r2SCAN+rVV10 gives YRhTe (yttrium rhodium telluride) (F-43m, #216) a net magnetic moment μ of 0.0 μB per atom.

r2SCAN+rVV10 predicts that HfSiTe (P4/nmm, #129) has a net magnetic moment μ of 0.0 μB per atom.

r2SCAN+rVV10 gives ordered SnTe0.5S0.5 (Pmc21, #26) a net magnetic moment μ of 0.0 μB per atom.

r²SCAN predicts that Na4Li(CN2)2(N3) (I4/mmm, #139) has a net magnetic moment μ of 0.0 μB per atom.